Simulation summary

| compound | case | theory | shortest non-bonded adsorbate Cl to surface S distance [Å] | largest-magnitude change in Si-Si bond length on adsorption (signed) [Å] | largest Δd(Si-Cl) on adsorption [Å] |
|---|---|---|---|---|---|
| Si2Cl6 adsorbed on monolayer MoS2 (freestanding) | coverage 0.72 per nm², intact | r2SCAN+rVV10 | 3.67 | 0.031 | 0.002 |